Simulation summary

## C2H6 adsorbed on Mo/N-terminated β-Mo2N(001)
optB88-vdW//rev-vdW-DF2 results
remark: the same calculation in rev-vdW-DF2 missed its lab check
adsorption energy (negative values indicate binding): -0.38 eV
formation energy (reference species: CH₄(g), H₂(g)): 0.33 eV

## atomic F on the Al-terminated θ-CuAl2(001) surface, weakest-bound F at 5.5 atoms/nm² (4/cell), most stable site, others still adsorbed
rev-vdW-DF2 results
largest atomic displacement in the host lattice caused by all the cell's fluorine atoms together: 0.64 angstrom
host-lattice strain energy per cell due to all F atoms: 0.97 eV

## rutile TiO₂ supercell (8 formula units) with 2 P substituting for Ti and 2 N for O, lowest in energy of the arrangements tried, cell shape and volume relaxed, space group C2
r²SCAN+rVV10 results
remark: not checked against measurements; the rutile cell is partly reconstructed
mean bond distance around Ti: 1.952 angstrom
shortest Ti–X bond (X = any bonded atom): 1.825 angstrom
effective number of neighbours coordinating titanium: 5.3
largest Ti displacement magnitude u_max from ideal positions: 0.43 angstrom
mean bond distance around P: 1.559 angstrom
shortest P–X bond (X = any bonded atom): 1.518 angstrom

## Hf(OMe)4 adsorbed on Si0.5Ge0.5(100)-(2×1), with one H on each dimer atom, coverage 0.82 per nm², intact
ωB97M-V//r²SCAN+rVV10 results
remark: not checked against measurements; one random arrangement of the alloy; counts from the monomer, though the vapour can be largely dimers; at best metastable, as a reacted form is lower in r2SCAN+rVV10
E_ads (negative for stable adsorption): -0.64 eV

## polar Pca2₁ phase of ZrO₂ with 6.25 cat.% Ca and compensating vacancies on 3.12% of O sites, stress-free, Zr₃₀Ca₂O₆₂ SQS supercell, one configuration
DFT (PBEsol) results
remark: not checked against measurements; the polar phase is strongly distorted
isotropic aggregate bulk modulus, (KV + KR)/2: 203 GPa
VRH shear modulus: 84 GPa

## amorphous indium gallium zinc oxide with an atomic ratio of In:Ga:Zn = 3:1:1, In atom (bonded to 5 O; to 6 O without the defect; 3.89 Å from the defect) at an O vacancy (charge +2; the missing O was bonded to 2 In and 1 Ga; nearest metals Ga at 1.9 Å, In at 2.2 Å, In at 2.2 Å, In at 3.4 Å and In at 3.8 Å)
r2SCAN meta-GGA results
remark: such values missed their lab check, which had only other elements; a learned potential made the glass; includes a lasting rearrangement of the glass
¹¹⁵In nuclear quadrupole coupling constant (C_Q): -315 MHz
EFG tensor asymmetry: 0.45

## gas-phase reaction MnCp(CO)2(N2) → MnCp(CO)2 + N2
r²SCAN-D4//PBE0-D3(BJ) results
remark: this method missed its lab check; a ground state's spin is unsure
bond dissociation energy at 298 K (as an enthalpy): 127.9 kJ/mol

## Ti(C₂H₅)I₃* -> Ti(C₂H₄)I₃* + H* on γ-TiAl(110) with Al termination
optB88-vdW//rev-vdW-DF2 results
remark: the same calculation in rev-vdW-DF2 missed its lab check; further bonds break past the saddle
Ea from the adsorbed reactant: 0.94 eV

## two-atom system of uncharged Cr and Pb in free space, lowest-energy state found, zero impact parameter, as a function of c.m. collision energy
scalar-relativistic r²SCAN results
remark: not checked against measurements
apsis of the collision at 300 eV: 0.895 angstrom
apsis of the collision at 1000 eV: 0.657 angstrom
apsis of the collision at 3000 eV: 0.473 angstrom

## reaction CoCp(CO)2* → Co(cyclo[CCHCHCHCH])(CO)2* + H* on Si-terminated CoSi2(111)
RPBE//rev-vdW-DF2 results
Ea from the adsorbed reactant: 1.02 eV
apparent activation energy relative to the gas-phase reactant: 1.07 eV

## the gas-phase dissociative ionization e⁻ + CF3OCH3 → CH3OCF2⁺ + F + 2 e⁻, parent molecule: methyl trifluoromethyl ether
PBE0-D3(BJ)//ωB97X-D3(BJ) results
0 K thermochemical threshold energy: 12.56 eV

## Pbcn-phase Hf₀.₅Zr₀.₅O₂ with Si substituting 12.5% of the cations, stress-free, Hf₁₄Zr₁₄Si₄O₆₄ SQS supercell, one configuration
r²SCAN+rVV10 results
remark: not checked against measurements
shortest axis of the pseudocubic unit cell: 4.913 angstrom
middle pseudocubic lattice parameter: 5.068 angstrom
longest cell edge in the pseudocubic setting: 5.325 angstrom

## aluminum nitride, point defect Sc_Al, charge state 0, defect concentration 1×10²⁰ cm⁻³, orientational average
HSE06 (partly with r²SCAN force constants) + T-matrix and Boltzmann transport results
remark: the same calculation in r2SCAN missed its lab check
κph at T = 200 K: 319 W/m·K
κph at T = 400 K: 148 W/m·K
κph at T = 600 K: 98.3 W/m·K

## Mo monomer on Ta(110) with a quarter of the first-layer atoms replaced by Sn
DFT (PBEsol) results
remark: the same calculation in r2SCAN+rVV10 missed its lab check on metal adatoms; the added element's arrangement is assumed
ΔE_ads from the free atom (negative = exothermic): -5.193 eV

## gas-phase reaction HfH → Hf + H
a collision-limit estimate on CCSD(T)//PBE0-D3(BJ) results
remark: not checked against measurements; spin-orbit coupling is treated only roughly
log10(k∞,max/s⁻¹) at 200 °C: -12.3
log10(k∞,max/s⁻¹) at 300 °C: -7.5
log10(k∞,max/s⁻¹) at 400 °C: -4.2

## monoclinic hafnium oxide (space group P2₁/c), Mg_Hf-Sn_Hf, charge 0, atom: Mg with 7 O at 2.03 to 2.31 Å, part of the defect
r2SCAN meta-GGA results
QTAIM atomic charge of Mg in the ground state: 1.71 e

## Si–O bond cleavage in Si(OH)₂F-OSiH₃ (a cluster model of SiO₂) by HF in aqueous solution, no further explicit waters, etchant at 1 mol/L, associative path
ωB97M-V/SMD//B3LYP-D4 results
remark: this method missed its lab check
reactant-complex free energy at 25 °C, referenced to the free reactants: 11.3 kJ/mol
Gibbs energy of activation for TS1 measured from the separated reactants (Si-F formation and H transfer, 25 °C): 90.8 kJ/mol
ΔG of the first intermediate (adduct) vs. separated reactants at 25 °C: 2.2 kJ/mol
ΔG of TS2 vs. separated reactants (H transfer, 25 °C): 94.5 kJ/mol
Gibbs free energy of the second intermediate (adduct) relative to the separated reactants at 25 °C: 21.5 kJ/mol
Gibbs free energy of the product complex relative to the separated reactants at 25 °C: -0.8 kJ/mol

## gas-phase dissociative electron attachment e⁻ + Ge(CH2SiMe3)Cl3 → Ge(CH2SiMe3)Cl2 + Cl⁻
B2GP-PLYP-D3(BJ)//ωB97X-D3(BJ) results
remark: not checked against measurements
0 K thermochemical threshold energy: 0.46 eV

## gaseous PdCp(OH), name: (cyclopentadienyl)(hydroxo)palladium
r²SCAN-D4//ωB97X-D3(BJ) results
remark: not checked against measurements
first VDE of the corresponding monoanion: 2.12 eV

## Co_2 on clean Ta-terminated θ-TaN(0001), lowest-energy geometry found, no chemical reaction with the support
RPBE results
remark: the same calculation in r2SCAN+rVV10 missed its lab check; its magnetic state differs between methods
cluster binding energy per atom vs. separated adatoms on the surface (positive = bound): -0.04 eV
E_detach (one atom to an isolated adatom): -0.09 eV
formation energy per atom relative to the bulk metal: -0.03 eV
Eb/n relative to isolated gas-phase atoms (positive = bound): 4.39 eV

## β-silicon nitride (space group P6₃/m), B_Si-Hf_Si, charge -1, C1 but nearly Cs symmetry, local vibrational mode: the 3rd highest of 3, in a phonon gap
r2SCAN meta-GGA results
remark: its lab check passed, but had no case like this; may lie within the host's longitudinal optical band
ω_harm: 772 cm^-1
harmonic wavenumber ν̃ after ¹¹B → ¹⁰B isotope substitution of the defect boron atom: 779 cm^-1
harmonic vibrational frequency with one ¹⁴N atom 1.78 Å from the defect's B replaced by ¹⁵N: 767 cm^-1

## ZrGeTe (space group P4/nmm), DFT-r2SCAN optimised crystal structure
r²SCAN + SOC + Boltzmann transport with a constant mean free path results
remark: the same calculation in r2SCAN missed its lab check; so anisotropic that a polycrystal's value can lie far from the mean
apparent carrier concentration from the magnitude of the mean Hall coefficient at 295 K: 0.453 ×10²² cm⁻³
Hall mobility per nm of mean free path at 295 K: 4.30 cm2/V·s

## La₃Pd₄ (space group R3̄), DFT-r2SCAN optimised crystal structure
HSE06 hybrid DFT results
vF (Fermi-surface average): 3.81 ×10⁵ m/s

## Si(NH₂)₂(NHSiH₃)₂ + H₃PO₄ → NH₃ + Si(NH₂)(NHSiH₃)₂(OP(O)(OH)₂) in aqueous solution, undissociated solutes at 1 mol L⁻¹ in pure water, no explicit solvent molecules
PBE0-D3(BJ)/SMD//B3LYP-D4 results
remark: checked against only a few measurements
free energy of reaction ΔGr (T = 25 °C): -73.0 kJ/mol

## NiAl(001)/BaTiO₃(001)/NiAl(001) capacitor (P4mm film, Ni-terminated electrodes) under short-circuit boundary conditions, 17 cation planes thick, ending in TiO2, CsCl-type NiAl strained to fit the film, abrupt single-domain model, at the interface that the polarization points away from
r²SCAN+rVV10 results
remark: not checked against measurements
areal density of O(film)–Ni(electrode) contacts: 12.7 per nm²
minimum O(film)–Ni(electrode) interatomic distance d_min: 1.90 angstrom
average O(film)–Ni(electrode) bond length: 1.90 angstrom
areal density of Ti(film)–Ni(electrode) contacts: 25.4 per nm²
minimum Ti(film)–Ni(electrode) interatomic distance d_min: 2.82 angstrom
average Ti(film)–Ni(electrode) bond length: 2.82 angstrom

## IGZO (space group P2/m), Sn_In-Vac_In, Ga and Zn ordered in rows, charge -1, spin 1/2, on the In site with 6 O at a mean 2.19 Å and the In site with 6 O at a mean 2.19 Å, about C1 symmetry, nucleus: In with 6 O at 2.09 to 2.26 Å, 2.23 Å from the atom with the most spin
HSE06 hybrid DFT results
remark: the isotropic part lacks core polarization
A_iso(¹¹⁵In): -78.6 MHz
¹¹⁵In dipolar hyperfine coupling T (A∥ = A_iso + 2T): -2.15 MHz

## gas-phase reaction Si(CH3)3(N(CH3)2) + cyclo[OSiH2OSiH2OSiH2] → Si(CH3)3(OSiH2OSiH2OSiH2N(CH3)2), second reactant: a molecular model of a siloxane ring of three Si; surface modeled: silica
transition-state theory with Eckart tunneling on PW6B95-D3(BJ)//ωB97X-D3(BJ) results
remark: not checked against measurements
log10(k∞/cm³ molecule⁻¹ s⁻¹) at 100 °C: -29.8
log10(k∞/cm³ molecule⁻¹ s⁻¹) at 200 °C: -27.0
log10(k∞/cm³ molecule⁻¹ s⁻¹) at 300 °C: -25.1
log10(k∞/cm³ molecule⁻¹ s⁻¹) at 400 °C: -23.8

## clean tungsten (110) surface, ordered monolayer of the phosphonic acid C8H19O3P (R-PO(OH)2 → RPO3H* + ½ H2, R = octyl), surface density 4.04 molecules per nm², 2 in each cell
rev-vdW-DF2 results
remark: this kind of calculation missed its lab check; such tilts were far too large
average inclination of the tails to the substrate normal: 43.5 deg

## interstitial H near the interface of Al2O3 on GaN(0001), 3.5 Å into the GaN from interface 2, the N face, (000-1), of GaN against Al2O3, bonded to 1 N at charge +1, bonded to 3 Ga at charge -1, Fermi level at the VBM of GaN, against H2 molecules
HISS results
remark: one site in one model; its depth differs with its charge; not checked against measurements
defect formation energy in charge state +1: -1.84 eV
defect formation energy in charge state -1: 5.16 eV

## rhodium silicide (space group Pnma), (2 0 1)-oriented surface, outer planes as cut: Si/Rh/RhSi/RhSi at depths of 0.0/0.3/0.6/1.6 Å, axes: 5.6 × 3.1 × 6.4 Å
RPBE//rev-vdW-DF2 results
remark: not checked against measurements
E_surf: 2.08 J m-2

## gaseous Al(N(CH3)2)2(iPr-amd), 10 Pa in 100 Pa of N2, iPr-amd: N,N'-diisopropylacetamidinate
unimolecular rate theory on PBE0-D3(BJ) results
remark: the same calculation in ωB97M-V missed its lab check on main-group rates
lg(k/s⁻¹) at 100 °C, total for one-step unimolecular decomposition: -13.8
lg(k/s⁻¹) at 200 °C, total for one-step unimolecular decomposition: -7.0
lg(k/s⁻¹) at 300 °C, total for one-step unimolecular decomposition: -3.4
lg(k/s⁻¹) at 400 °C, total for one-step unimolecular decomposition: -1.1
T(k_tot = 0.01 s⁻¹) for one-step unimolecular decomposition: 360 °C

## amorphous hydrogenated carbon (a-C:H) containing 36 at.% hydrogen (C₉₆H₅₄ model), one Xe atom
r²SCAN+rVV10 results
remark: not checked against measurements; the glass is a bond-switching model
solution energy E_sol at the lowest-energy site (gas-phase reference, negative = bound, median over 5 simulation cells): -0.22 eV
dissolution energy at the most favorable site including zero-point energy (referenced to the free gas, negative for binding, median across 5 cells): -0.21 eV